DFT results

LiC2O2 [C2/m], electron trapped by its own lattice distortion; r2SCAN; trapping energy 0.49 eV; level below conduction band 1.32 eV; distortion energy 0.83 eV; hopping barrier 0.05 eV
Mn2Nb2O7(010) surface [C2/m], top layer Mn, then 2 O; r2SCAN+U; moment within spheres of topmost atoms (Mn) 3.98 μB